DFT results

- Ba₃ScMo₂O₉ (Cm): r²SCAN+U average Bader charge of Ba 1.58 e, average Bader charge of Sc 2.08 e, average Bader charge of Mo 2.47 e, average Bader charge of O -1.31 e
- Sr₁₅Pd₅O₂₄ (R32): DFT (r2SCAN) average Bader charge of Sr 1.58 e, average Bader charge of Pd 1.23 e, average Bader charge of O -1.24 e
- ZnV₂O₂F₈ (P-1): r²SCAN+rVV10 average Bader charge of Zn 1.58 e, average Bader charge of V 2.44 e, average Bader charge of O -0.60 e, average Bader charge of F -0.66 e
- 1T-tin(IV) selenide: r²SCAN+rVV10 average Bader charge of Sn 1.37 e, average Bader charge of Se -0.68 e
- KBePuSe₃ (P2₁/m): r²SCAN+rVV10 average Bader charge of K 0.82 e, average Bader charge of Be 1.63 e, average Bader charge of Pu 1.72 e, average Bader charge of Se -1.39 e
- MgPt₂ (C2/m): DFT (r2SCAN) average Bader charge of Mg 1.64 e, average Bader charge of Pt -0.82 e
- YMg₄Ag₅ (P4/mmm): DFT (r2SCAN) average Bader charge of Y 1.56 e, average Bader charge of Mg 1.54 e, average Bader charge of Ag -1.55 e
- C15 NbCo₂ (Fd-3m): DFT (r2SCAN) average Bader charge of Nb 0.90 e, average Bader charge of Co -0.45 e
- Mg(XeF₂)₂(AsF₆)₂ (Pbam): r²SCAN+rVV10 average Bader charge of Mg 1.81 e, average Bader charge of As 3.27 e, average Bader charge of Xe 1.31 e, average Bader charge of F -0.69 e
- SnGe2Cl6 (C2/c): r²SCAN+rVV10 average Bader charge of Sn 1.32 e, average Bader charge of Ge 1.15 e, average Bader charge of Cl -0.61 e
- Ca₂IrAu₃Ga₄ (P-4m2): DFT (r2SCAN) average Bader charge of Ca 1.45 e, average Bader charge of Ir -0.92 e, average Bader charge of Au -1.15 e, average Bader charge of Ga 0.36 e
- YPdSn (P-62m): DFT (r2SCAN) average Bader charge of Y 1.69 e, average Bader charge of Pd -1.36 e, average Bader charge of Sn -0.33 e